Calculated properties

With DD-PBE0 on HSE06 geometries, we obtain for Mg replacing B adjacent to C replacing B (Mg_B–C_B) in c-boron nitride (q = +1, S = 1/2, approximate Cs symmetry) a total spin population on the B atoms of -0.01 electrons, a total spin population on the C atoms of 0.00 electrons, a total spin population on the Mg atoms of 0.03 electrons and a total spin population on the N atoms of 0.98 electrons.